Compound	Case	Method	Remark	Result
reaction [Fe(H2O)6]³⁺ + C3H4N2 ⇌ [Fe(C3H4N2)(H2O)5]³⁺ + H2O in aqueous solution	ligand, in any protonation state: imidazole	ωB97M-V/SMD//B3LYP-D4 with 12 explicit outer waters	this method missed its lab check; the method's mean absolute error on like measurements is 1.8 log units	log10 of the binding constant at 25 °C 3.4; standard Gibbs energy of reaction at 25 °C -19.4 kJ/mol
aqueous-phase ligand substitution step [Ru(NH3)(H2O)5]²⁺ + NH3 ⇄ [Ru(NH3)2(H2O)4]²⁺ + H2O	-	ωB97M-V/SMD//B3LYP-D4 with 12 explicit outer waters plus a DLPNO-CCSD(T) correction found without them	the same calculation in ωB97M-V/SMD missed its lab check; the method's mean absolute error on like measurements is 2.3 log units	log10 of the binding constant at 25 °C 9.1
the aqueous equilibrium [Zn(H2O)6]²⁺ + C6H5O⁻ ⇌ [Zn(C6H5O)(H2O)5]⁺ + H2O	ligand, in any protonation state: phenolate	PBE0-D3(BJ)/SMD//B3LYP-D4 with 12 explicit outer waters	the same calculation in ωB97M-V/SMD missed its lab check; the method's mean absolute error on like measurements is 2.2 log units	log10 of the binding constant at 25 °C 3.5
the aqueous equilibrium [Sc(H2O)7]³⁺ + F⁻ ⇌ [ScF(H2O)5]²⁺ + 2 H2O	-	ωB97M-V/SMD//B3LYP-D4 with 12 explicit outer waters plus a DLPNO-CCSD(T) correction found without them	the same calculation in ωB97M-V/SMD missed its lab check; the method's mean absolute error on like measurements is 2.3 log units	log10 of the binding constant at 25 °C 7.4
C6H4N3⁻ binding to [Ag(H2O)5]⁺ in water to give [Ag(C6H4N3)(H2O)] with release of 4 H2O	ligand, in any protonation state: benzotriazole	PBE0-D3(BJ)/SMD//B3LYP-D4 with no outer waters	the same calculation in ωB97M-V/SMD missed its lab check; the method's mean absolute error on like measurements is 8.8 log units; a structure keeps a stray imaginary mode	log10 of the binding constant at 25 °C 12.4
reaction [InF5(H2O)]²⁻ + F⁻ ⇌ [InF6]³⁻ + H2O in aqueous solution	-	PBE0-D3(BJ)/SMD//B3LYP-D4 with 12 explicit outer waters	the same calculation in ωB97M-V/SMD missed its lab check; the method's mean absolute error on like measurements is 2.2 log units	log10 of the binding constant at 25 °C -2.6
aqueous equilibrium [La(H2O)9]³⁺ + C2H4O7P2⁴⁻ ⇌ [La(C2H4O7P2)(H2O)5]⁻ + 4 H2O	ligand, in any protonation state: 1-hydroxyethane-1,1-diphosphonate	PBE0-D3(BJ)/SMD//B3LYP-D4 with no outer waters	the same calculation in ωB97M-V/SMD missed its lab check; the method's mean absolute error on like measurements is 8.8 log units	log10 of the binding constant at 25 °C 29.8
aqueous-phase complex formation equilibrium [Ga(H2O)6]³⁺ + C2H3N4⁻ ⇄ [Ga(C2H4N4)(OH)(H2O)4]²⁺ + H2O	ligand, in any protonation state: 3-amino-1,2,4-triazole	r²SCAN-D4/SMD//B3LYP-D4 with 12 explicit outer waters	the same calculation in ωB97M-V/SMD missed its lab check; the method's mean absolute error on like measurements is 1.9 log units	log10 of the binding constant at 25 °C 11.5
the aqueous equilibrium [In(H2O)6]³⁺ + CHN4⁻ ⇌ [In(CHN4)(H2O)5]²⁺ + H2O	ligand, in any protonation state: tetrazolate	LC-ωPBE-D3(BJ)/SMD//B3LYP-D4 with no outer waters	the same calculation in ωB97M-V/SMD missed its lab check; the method's mean absolute error on like measurements is 8.8 log units	log10 of the binding constant at 25 °C 9.7
conversion of aqueous [Au(H2O)2]⁺ and C3H3N2⁻ into dissolved [Au(C3H4N2)(OH)] plus H2O	ligand, in any protonation state: pyrazole	r²SCAN-D4/SMD//B3LYP-D4 with 12 explicit outer waters	the same calculation in ωB97M-V/SMD missed its lab check; the method's mean absolute error on like measurements is 1.9 log units	log10 of the binding constant at 25 °C 16.9
aqueous-phase complex formation equilibrium [In(H2O)6]³⁺ + C2H2N3⁻ ⇄ [In(C2H3N3)(OH)(H2O)4]²⁺ + H2O	ligand, in any protonation state: 1,2,4-triazole	ωB97M-V/C-PCM//B3LYP-D4 with no outer waters	the same calculation in ωB97M-V/SMD missed its lab check	log10 of the binding constant at 25 °C 26.2
solution-phase equilibrium C5H7O2⁻ + [Ba(H2O)9]²⁺ ⇌ [Ba(C5H7O2)(H2O)6]⁺ + 3 H2O (solvent: water)	ligand, in any protonation state: acetylacetonate	r²SCAN-D4/SMD//B3LYP-D4 with 12 explicit outer waters	the same calculation in ωB97M-V/SMD missed its lab check; the method's mean absolute error on like measurements is 1.9 log units	log10 of the binding constant at 25 °C 2.4
reaction [Ru(H2O)6]³⁺ + C4H4O4²⁻ ⇌ [Ru(C4H5O4)(OH)(H2O)4]⁺ + H2O in aqueous solution	ligand, in any protonation state: succinate	ωB97M-V/SMD//B3LYP-D4 with 12 explicit outer waters	this method missed its lab check; the method's mean absolute error on like measurements is 1.8 log units	log10 of the binding constant at 25 °C 6.5; standard Gibbs energy of reaction at 25 °C -37.3 kJ/mol
aqueous-phase ligand substitution step [Ni(NH2OH)2(H2O)4]²⁺ + NH2OH ⇄ [Ni(NH2OH)3(H2O)3]²⁺ + H2O	ligand, in any protonation state: hydroxylamine	PBE0-D3(BJ)/SMD//B3LYP-D4 with 12 explicit outer waters	the same calculation in ωB97M-V/SMD missed its lab check; the method's mean absolute error on like measurements is 2.2 log units	log10 of the binding constant at 25 °C 2.8
the aqueous equilibrium [Ba(H2O)9]²⁺ + F⁻ ⇌ [BaF(H2O)7]⁺ + 2 H2O	-	PBE0-D3(BJ)/SMD//B3LYP-D4 with no outer waters	the same calculation in ωB97M-V/SMD missed its lab check; the method's mean absolute error on like measurements is 8.8 log units	log10 of the binding constant at 25 °C 12.0
stepwise complex formation [VOF3(H2O)]⁻ + F⁻ ⇌ [VOF4]²⁻ + H2O in water	-	ωB97M-V/C-PCM//B3LYP-D4 with no outer waters	the same calculation in ωB97M-V/SMD missed its lab check	log10 of the binding constant at 25 °C 10.8
complexation equilibrium [Sn(H2O)5]²⁺ + C6H4O2²⁻ ⇌ [Sn(C6H4O2)(H2O)2] + 3 H2O in water	ligand, in any protonation state: catecholate	ωB97M-V/SMD//B3LYP-D4 with no outer waters	this method missed its lab check; the method's mean absolute error on like measurements is 8.1 log units	log10 of the binding constant at 25 °C 39.9; standard Gibbs energy of reaction at 25 °C -227.5 kJ/mol
the aqueous equilibrium [Cu(H2O)6]²⁺ + NO2⁻ ⇌ [Cu(NO2)(H2O)5]⁺ + H2O	ligand, in any protonation state: nitrite	ωB97M-V/SMD//B3LYP-D4 with 12 explicit outer waters	this method missed its lab check; the method's mean absolute error on like measurements is 1.8 log units	log10 of the binding constant at 25 °C 3.9; standard Gibbs energy of reaction at 25 °C -22.5 kJ/mol
ligand substitution reaction of [Zn(H2O)6]²⁺ with C6H5O7³⁻ that produces [Zn(C6H5O7)(H2O)3]⁻ and 3 H2O in aqueous medium	ligand, in any protonation state: citrate	ωB97M-V/SMD//B3LYP-D4 with no outer waters	this method missed its lab check; the method's mean absolute error on like measurements is 8.1 log units	log10 of the binding constant at 25 °C 19.4; standard Gibbs energy of reaction at 25 °C -111.0 kJ/mol
the aqueous equilibrium [In(H2O)6]³⁺ + C10H12N2O8⁴⁻ ⇌ [In(C10H12N2O8)(H2O)2]⁻ + 4 H2O	ligand, in any protonation state: ethylenediaminetetraacetate	LC-ωPBE-D3(BJ)/SMD//B3LYP-D4 with no outer waters	the same calculation in ωB97M-V/SMD missed its lab check; the method's mean absolute error on like measurements is 8.8 log units	log10 of the binding constant at 25 °C 62.1
aqueous equilibrium [Ag(NH3)3]⁺ + NH3 ⇌ [Ag(NH3)4]⁺	-	LC-ωPBE-D3(BJ)/SMD//B3LYP-D4 with no outer waters	the same calculation in ωB97M-V/SMD missed its lab check; the method's mean absolute error on like measurements is 8.8 log units	log10 of the binding constant at 25 °C -1.2
reaction [Ru(H2O)6]³⁺ + CH4N2S ⇌ [Ru(CH4N2S)(H2O)5]³⁺ + H2O in aqueous solution	ligand, in any protonation state: thiourea	ωB97M-V/C-PCM//B3LYP-D4 with no outer waters	the same calculation in ωB97M-V/SMD missed its lab check	log10 of the binding constant at 25 °C 12.1
reaction [Fe(H2O)6]³⁺ + C3H5O3⁻ ⇌ [Fe(C3H5O3)(H2O)4]²⁺ + 2 H2O in aqueous solution	ligand, in any protonation state: L-lactate	r²SCAN-D4/SMD//B3LYP-D4 with 12 explicit outer waters	the same calculation in ωB97M-V/SMD missed its lab check; the method's mean absolute error on like measurements is 1.9 log units	log10 of the binding constant at 25 °C 4.4
the aqueous equilibrium [Mn(H2O)6]²⁺ + C2H4O7P2⁴⁻ ⇌ [Mn(C2H4O7P2)(H2O)4]²⁻ + 2 H2O	ligand, in any protonation state: 1-hydroxyethane-1,1-diphosphonate	PBE0-D3(BJ)/SMD//B3LYP-D4 with 12 explicit outer waters	the same calculation in ωB97M-V/SMD missed its lab check; the method's mean absolute error on like measurements is 2.2 log units	log10 of the binding constant at 25 °C 15.9